Task: estimate the DFT-r2SCAN result for Mg₂InGa₃O₈ in R3̄m (remark: doubtful).
Answer: hole conductivity effective mass (directional harmonic mean) 1.554 mₑ

Task: estimate the LDA (VWN) result for h-BN in P6₃/mmc (under biaxial strain of +2.4% in the (0001) plane, other dimensions fixed) (remark: doubtful).
Answer: hole conductivity effective mass (directional harmonic mean) 0.902 mₑ